Calculated properties

LAK on r2SCAN geometries predicts that a Zn atom (bonded to 4 O at 1.90 to 1.98 Å) in a-InGaZnO4 (low density, 4.75 g/cc) (defect-free, quenched sample 4) (remark: such values missed their lab check; a learned potential made the glass) has a C_Q(⁶⁷Zn) of -5.8 MHz.